We ran HSE06 (relaxed in HSE06) on V_O defect in amorphous In-Ga-Sn oxide, In/Ga/Sn = 4/1/1 (mean over sites, Fermi level at the conduction band minimum, against ½O2) (remark: a learned potential made the glass; not checked against measurements) and found that its formation energy (charge +2) is 2.34 eV.
When interstitial oxygen near the Si4O5N2/Si(001) heterointerface (0.5 Å into the amorphous Si4O5N2 from interface 1, bonded to 2 Si at charge 0, Fermi level at the VBM of Si, against O2 molecules) is calculated with HISS (remark: one site in one model; the defect moves or rebonds away from this site; not checked against measurements), the formation energy (charge 0) is -4.93 eV.
We ran r2SCAN on Cl at an interstitial site in amorphous Ga-Zn oxide (Ga:Zn = 2:1 at. ratio) (mean over sites, Fermi level at the conduction band minimum, against ½Cl2) (remark: a learned potential made the glass; not checked against measurements) and found that its formation energy (charge -1) is -1.38 eV.
We ran optB88-vdW//rev-vdW-DF2 on CCH2NH2 adsorbed on Co/Si-terminated CoSi2(110) (remark: the same calculation in rev-vdW-DF2 missed its lab check) and found that its formation energy (against CH4(g), NH3(g) and H2(g)) is 2.02 eV.
We ran HSE06 on interstitial O in amorphous In-Ga-Zn oxide (In:Ga:Zn = 4:1:1) (at a site where it rests at charge 0 as a peroxide ion, with O bonded to In at 2.32 Å, In at 2.35 Å, Zn at 2.49 Å, and O bonded to In at 2.24 Å, In at 2.27 Å, In at 2.62 Å, Fermi level at the conduction band minimum, against ½O2) (remark: a learned potential made the glass; not checked against measurements, and a related check on crystals missed; one site in one model; includes a lasting rearrangement of the glass) and found that its formation energy (charge -2) is -0.76 eV.
We ran RPBE//rev-vdW-DF2 on CH3CC* on Al/Cu-terminated η2-CuAl(001), Miller indices in the b < c < a setting (remark: the same calculation in rev-vdW-DF2 missed its lab check) and found that its formation energy (against CH4(g) and H2(g)) is 4.52 eV.
We ran RPBE//rev-vdW-DF2 on CH3O adsorbed on the MeCp-precovered Ir(211) surface (1.6 MeCp/nm²) (in-plane cell area 1.82 nm²) (remark: the same calculation in rev-vdW-DF2 missed its lab check on clean surfaces) and found that its formation energy (against CH4(g), H2O(g) and H2(g)) is 1.18 eV.
When V on Si's site near the interface of SiO2 on the polar faces of 4H-SiC (1.3 Å into the 4H-SiC from interface 2, the C face, (000-1), of 4H-SiC against SiO2, at a site bonded to 4 C, Fermi level at the VBM of 4H-SiC, against bcc V and Si) is calculated with HSE06 (remark: one site in one model; a hybrid's energy for a metal is a doubtful reference; not checked against measurements), the formation energy (charge +1) is 0.84 eV, the formation energy (charge 0) is 1.78 eV and the formation energy (charge -1) is 3.95 eV.
When Ni(CO) adsorbed on the mixed aluminum/nickel-terminated (110) face of NiAl already covered with 4.3 Al(CH3) species per square nanometer (in-plane cell area 0.94 nm²) is calculated with r2SCAN+rVV10//rev-vdW-DF2 (remark: the same calculation in rev-vdW-DF2 missed its lab check on clean surfaces), the formation energy (against Ni(s), CH4(g), H2O(g) and H2(g)) is 0.43 eV and the change in adsorption energy from the clean surface (positive if weaker) is -1.92 eV.
When OH adsorbed on the mixed aluminum/cobalt-terminated (110) face of CoAl already covered with 6.6 AlCl species per square nanometer (in-plane cell area 0.91 nm²) is calculated with optB88-vdW//rev-vdW-DF2 (remark: the same calculation in rev-vdW-DF2 missed its lab check on clean surfaces), the formation energy (against H2O(g) and H2(g)) is -0.76 eV and the change in adsorption energy from the clean surface (positive if weaker) is 0.16 eV.
We ran r2SCAN on a neutral Ni vacancy in Ni2Si (space group Pnma) (remark: not checked against measurements) and found that its formation energy (against bulk Ni) is 1.15 eV.
When adsorbed SiH2Cl on a CoSi(100) surface terminated by cobalt and silicon and already carrying 2.6 acetylacetonate ligands per square nanometer (1.56 nm² cell, acac: acetylacetonate) is calculated with rev-vdW-DF2 (remark: this method missed its lab check on clean surfaces), the formation energy (against SiH4(g), HCl(g) and H2(g)) is -1.53 eV.
We ran HISS on fluorine substituting for oxygen in amorphous indium gallium zinc oxide (In:Ga:Zn = 2:2:1) (site: O, original coordination: 3 In (2.05, 2.07, 2.14 Å), Fermi level: CBM, reference states: ½F2 and ½O2) (remark: a learned potential made the glass; not checked against measurements; one site in one model) and found that its formation energy (charge +1) is -0.94 eV.
We ran rev-vdW-DF2 on SiH3SiHSiH3 on Ru/Si-terminated CsCl-type RuSi(110) precovered with 14.4 Si atoms per square nanometre (in-plane cell area 0.97 nm²) (remark: this method missed its lab check on clean surfaces; the surface itself rearranges) and found that its formation energy (against SiH4(g) and H2(g)) is -0.66 eV.
When a Si vacancy near the interface of pseudomorphic Ge on Si(001) (3.4 Å into the Si from interface 1, at a site bonded to 4 Si, Fermi level at the VBM of Ge, against Si) is calculated with r2SCAN (remark: one site in one model; a nearby site is lower; a lower state of another sort isn't counted; the defect moves or rebonds away from this site; not checked against measurements), the formation energy (charge -1) is 3.53 eV.
We ran optB88-vdW//rev-vdW-DF2 on COOH on the (10-15) surface of ruthenium precovered with 8.9 oxygen atoms per nm² (in-plane cell area 1.35 nm²) (remark: the same calculation in rev-vdW-DF2 missed its lab check on clean surfaces; the search may have missed a lower arrangement of the layer) and found that its formation energy (against H2O(g), CH4(g) and H2(g)) is 1.40 eV and its change in adsorption energy from the clean surface (positive if weaker) is 0.70 eV.
When Rh(cyclo[CCHCHCHCH])(cod) adsorbed on Rh(100) (cod: 1,5-cyclooctadiene) is calculated with optB88-vdW//rev-vdW-DF2 (remark: the same calculation in rev-vdW-DF2 missed its lab check; an adsorbate's ring lies on the surface, and has nearly left its metal), the formation energy (against Rh(s), CH4(g) and H2(g)) is 10.29 eV.
When an O vacancy in amorphous In-Sn-Zn oxide (In:Sn:Zn = 1:1:1) (mean over sites, Fermi level at the conduction band minimum, against ½O2) is calculated with HSE06 (relaxed in HSE06) (remark: a learned potential made the glass; not checked against measurements), the formation energy (charge +2) is 2.51 eV.
We ran rev-vdW-DF2 on adsorbed SiH3 on dmap-precovered (1.9 nm⁻²) Ni/Si-terminated NiSi(111) (1.54 nm² cell, dmap: 1-dimethylamino-2-propoxide) (remark: this method missed its lab check on clean surfaces; the layer has a lower arrangement that the search missed) and found that its formation energy (against SiH4(g) and H2(g)) is -0.88 eV.
We ran rev-vdW-DF2 on SiH3 bound to the Si-terminated (210) face of HfSi (unit cell with b < c < a) (remark: this method missed its lab check) and found that its formation energy (against SiH4(g) and H2(g)) is -1.01 eV.
When a single aluminum vacancy near the interface of fully strained Al0.5Ga0.5N on (0001)-oriented GaN (1.0 Å into the Al0.5Ga0.5N from interface 2, the N face, (000-1), of GaN against Al0.5Ga0.5N, at a site bonded to 4 N, Fermi level at the VBM of GaN, against fcc Al) is calculated with r2SCAN (remark: one site in one model; the defect moves or rebonds away from this site; not checked against measurements), the formation energy (charge +2) is 9.72 eV.
When OOH adsorbed on Mo(110) precovered with 2.9 (CH3)3CN per nm² (1.75 nm² cell) is calculated with r2SCAN+rVV10//rev-vdW-DF2 (remark: the same calculation in rev-vdW-DF2 missed its lab check on clean surfaces; an adsorbed state may be short-lived; only a state on top of the layer, and a chemisorbed one may have been missed), the formation energy (against H2O(g) and H2(g)) is 4.84 eV.
When SiH2I on CH2CHCH2-covered, Si-terminated NiSi2(111) (CH2CHCH2 coverage 5.2 nm⁻²) (in-plane cell area 1.15 nm²) is calculated with RPBE//rev-vdW-DF2 (remark: the same calculation in rev-vdW-DF2 missed its lab check on clean surfaces; the surface itself rearranges; the layer has a lower arrangement that the search missed; the search may have missed a lower arrangement of the layer), the formation energy (against SiH4(g), HI(g) and H2(g)) is 0.22 eV and the change in adsorption energy from the clean surface (positive if weaker) is 1.15 eV.
We ran r2SCAN+rVV10//rev-vdW-DF2 on Ir(CH2CHCH) adsorbed on Si-terminated IrSi(011) (axes b < a < c) precovered with 15.3 Si per nm² (1.57 nm² cell) (remark: the same calculation in rev-vdW-DF2 missed its lab check on clean surfaces; the surface itself rearranges; the layer is metastable) and found that its formation energy (against Ir(s), CH4(g) and H2(g)) is 1.56 eV.
We ran HISS on O interstitial (O_i) near the interface, m-HfO2(001) on a-SiO2 (0.1 Å into the amorphous SiO2 from interface 2, bonded to 2 Si at charge 0, bonded to 2 Si at charge -2, Fermi level at the VBM of monoclinic HfO2, against O2 molecules) (remark: one site in one model; the defect moves or rebonds away from this site; not checked against measurements) and found that its formation energy (charge 0) is 1.68 eV.
When a near-interfacial O_i defect in the Al2O3-on-4H-SiC(0001) structure (0.4 Å into the amorphous Al2O3 from interface 2, the C face, (000-1), of 4H-SiC against Al2O3, bonded to 1 C + 2 Si at charge +2, bonded to 1 Al + 1 C at charge -2, Fermi level at the VBM of 4H-SiC, against O2 molecules) is calculated with HISS (remark: one site in one model; not checked against measurements), the formation energy (charge +1) is -2.03 eV and the formation energy (charge 0) is -2.41 eV.
We ran HSE06 on interstitial H near the interface of Si3N4 on the polar faces of Al0.25Ga0.75N (2.0 Å into the amorphous Si3N4 from interface 2, the N face, (000-1), of Al0.25Ga0.75N against Si3N4, bonded to 1 N at charge +1, bonded to 1 N at charge -1, Fermi level at the VBM of Al0.25Ga0.75N, against H2 molecules) (remark: one site in one model; the defect moves or rebonds away from this site; not checked against measurements) and found that its formation energy (charge +1) is -3.57 eV.
When one added water molecule, intact or split into two hydroxyls, in amorphous Ga-Zn oxide (Ga:Zn = 5:1) (at a site beside a void where it rests at charge 0 as a whole molecule, with O bonded to Ga at 2.05 Å, Fermi level at the conduction band minimum, against water vapour) is calculated with HISS (remark: a learned potential made the glass; not checked against measurements, and a related check on crystals missed; without dispersion; one site in one model; includes a lasting rearrangement of the glass), the formation energy (charge 0) is -0.55 eV.
We ran HSE06 on O_i point defect near the interface of a-ZrO2 on a-Al2O3 (5.1 Å inside a-Al2O3 from interface 2, coordinated by 2 O (q = +2) or 3 Al (q = -2), EF = EV of a-ZrO2, O2 molecule reference) (remark: one site in one model; the defect moves or rebonds away from this site; not converged with the cell's size; not checked against measurements) and found that its formation energy (charge -2) is 4.99 eV.
We ran HSE06 on interstitial O in amorphous Ga-Zn oxide (Ga:Zn = 1:5) (at a site where it rests at charge 0 as a peroxide ion, with O bonded to Zn at 2.02 Å, Zn at 2.03 Å, Zn at 2.10 Å, and O bonded to Zn at 1.96 Å, Zn at 2.16 Å, Fermi level at the conduction band minimum, against ½O2) (remark: a learned potential made the glass; not checked against measurements, and a related check on crystals missed; one site in one model; a lower form exists; includes a lasting rearrangement of the glass) and found that its formation energy (charge -2) is -1.30 eV.
When O at an interstitial site in amorphous In-Zn oxide (In:Zn = 5:1 at. ratio) (at a site where it rests at charge 0 as a peroxide ion, with O bonded to Zn at 2.02 Å, Zn at 2.04 Å, In at 2.26 Å, and O bonded to In at 2.14 Å, In at 2.15 Å, Fermi level at the conduction band minimum, against ½O2) is calculated with DD-PBE0 (remark: a learned potential made the glass; not checked against measurements, and a related check on crystals missed; one site in one model; includes a lasting rearrangement of the glass), the formation energy (charge 0) is 1.03 eV and the formation energy (charge -2) is -0.57 eV.
When Hf on Si's site near the interface of pseudomorphic Si0.75Ge0.25 on Si(001) (2.0 Å into the Si from interface 1, at a site bonded to 4 Si, Fermi level at the VBM of Si0.75Ge0.25, against hcp Hf and Si) is calculated with HISS (remark: one site in one model; includes a wider rearrangement of the stack; a hybrid's energy for a metal is a doubtful reference; not checked against measurements), the formation energy (charge +2) is 3.13 eV.